{"compound": "clean (0001) facet of Ru", "system": "H2O adsorbed on a full inhibitor layer of 1,3-dimethylimidazol-2-ylidene (bound by IMe → C5H7N2* + ½ H2; 3.8 per nm²), A = 1.57 nm² per cell", "method": "rev-vdW-DF2//r2SCAN+rVV10", "remark": "r2SCAN+rVV10 missed its lab check on layers' densities and losses", "adsorption energy for molecular (undissociated) adsorption, negative if favorable [eV]": -0.44}
{"compound": "hydroxylated monoclinic ZrO2(-111), with 4.5 bridging OH per nm², carrying the product of Ru(dmbd)(CO)3 → Ru(dmbd)(CO)2* + CO", "system": "reaction Ru(dmbd)(CO)2* + H2 → Ru(dmbd)(CO)(H2)* + CO, 1.33 nm² surface unit cell, gas-phase pressure of 10 Pa", "method": "transition-state theory on ωB97M-V//r2SCAN+rVV10", "remark": "not checked against measurements", "log10 of the site-normalised net rate (s⁻¹) at 150 °C, parallel reactions not considered": -15.7, "log10 of the site-normalised net rate (s⁻¹) at 250 °C, parallel reactions not considered": -12.0, "log10 of the site-normalised net rate (s⁻¹) at 350 °C, parallel reactions not considered": -9.4, "log10 of the site-normalised net rate (s⁻¹) at 450 °C, parallel reactions not considered": -7.6}
{"compound": "TiN(111), with a full layer of O in the places of the next N, and H on one O in three, carrying the product of O-H* + Ru(acac)2(CO)2 → O-Ru(acac)(CO)2* + Hacac", "system": "reaction Ru(acac)(CO)2* + H2 → RuH(CO)2* + Hacac, 1.62 nm² cell", "method": "optB88-vdW//r2SCAN+rVV10", "remark": "not checked against measurements; the precursor's own reaction is doubtful", "activation energy from the adsorbed state [eV]": 1.15, "apparent activation energy relative to the separated reactants [eV]": 1.09, "adsorbed-product state energy with respect to the isolated reactants [eV]": 0.61, "ΔEr for non-interacting reactants going to non-interacting products [eV]": 0.89, "desorption energy E_des of the gas-phase product [eV]": 0.27}
{"compound": "amorphous WO3 with 4.1 OH per nm² (a model of tungsten's native oxide)", "system": "MoO2Cl2 adsorbed on a full inhibitor layer of 3-hexyne (bound by hexyne + H* → C6H11*; 2.7 per nm²), 1.46 nm² cell, gas at 10 Pa", "method": "transition-state theory on optB88-vdW//r2SCAN+rVV10", "remark": "not checked against measurements; one patch of a glass that a learned potential made; with estimated vibrations", "lg θeq for molecular adsorption at 400 °C, with no reactions considered": -8.4}